First-principles data

compound & symmetry & method & result \\
\hline
HgGe(PO4)2 & C2/m & r2SCAN & mean net atomic charge of Hg from Bader analysis 1.24 e; mean net atomic charge of Ge from Bader analysis 2.71 e; mean net atomic charge of P from Bader analysis 3.90 e; mean net atomic charge of O from Bader analysis -1.47 e \\
MoFe2Ni9 & P4/mmm & r2SCAN & mean net atomic charge of Mo from Bader analysis 0.76 e; mean net atomic charge of Fe from Bader analysis 0.53 e; mean net atomic charge of Ni from Bader analysis -0.20 e \\
Ta2OTe4Br10 & P-1 & r2SCAN+rVV10 & mean net atomic charge of Ta from Bader analysis 2.47 e; mean net atomic charge of O from Bader analysis -1.11 e; mean net atomic charge of Te from Bader analysis 0.35 e; mean net atomic charge of Br from Bader analysis -0.52 e \\
SrAu6Si & R-3m & r2SCAN & mean net atomic charge of Sr from Bader analysis 1.55 e; mean net atomic charge of Au from Bader analysis -0.46 e; mean net atomic charge of Si from Bader analysis 1.18 e \\
Mg8RuIr2 & Immm & r2SCAN & mean net atomic charge of Mg from Bader analysis 1.49 e; mean net atomic charge of Ru from Bader analysis -4.14 e; mean net atomic charge of Ir from Bader analysis -3.91 e \\
Cs2HgBr & Cmcm & r2SCAN+rVV10 & mean net atomic charge of Cs from Bader analysis 0.73 e; mean net atomic charge of Hg from Bader analysis -0.61 e; mean net atomic charge of Br from Bader analysis -0.85 e \\
MgH2Se2O8 & P2_1/c & r2SCAN & mean net atomic charge of Mg from Bader analysis 1.79 e; mean net atomic charge of H from Bader analysis 0.66 e; mean net atomic charge of Se from Bader analysis 3.02 e; mean net atomic charge of O from Bader analysis -1.14 e \\
ordered Mg0.5Zn0.5Te & P-4m2 & r2SCAN+rVV10 & mean net atomic charge of Mg from Bader analysis 1.60 e; mean net atomic charge of Zn from Bader analysis 0.63 e; mean net atomic charge of Te from Bader analysis -1.11 e \\
AgAl6 & R-3m & r2SCAN & mean net atomic charge of Ag from Bader analysis -0.61 e; mean net atomic charge of Al from Bader analysis 0.10 e \\
hexagonal Laves phase ScOs2 & - & r2SCAN & mean net atomic charge of Sc from Bader analysis 1.64 e; mean net atomic charge of Os from Bader analysis -0.82 e \\
C14H4Cl2N2O6 & P2_1/c & r2SCAN+rVV10 & mean net atomic charge of C from Bader analysis 0.22 e; mean net atomic charge of H from Bader analysis 0.14 e; mean net atomic charge of O from Bader analysis -0.69 e; mean net atomic charge of N from Bader analysis 0.42 e; mean net atomic charge of Cl from Bader analysis -0.16 e \\
Sc2Mg2Ag2AuTl & P-4m2 & r2SCAN & mean net atomic charge of Sc from Bader analysis 1.55 e; mean net atomic charge of Mg from Bader analysis 1.56 e; mean net atomic charge of Ag from Bader analysis -1.25 e; mean net atomic charge of Au from Bader analysis -2.13 e; mean net atomic charge of Tl from Bader analysis -1.57 e \\